Calculated properties

Within PBEsol, a symmetric Σ9 (221)[1-10] tilt boundary with S-for-Al substitution in NiAl (CsCl prototype) (1.35 solutes per nm² of boundary) (remark: not checked against measurements; a lower structure may exist) is found to have a segregation energy from the same sort of site in bulk NiAl (negative if bound) (most stable site) of -1.45 eV.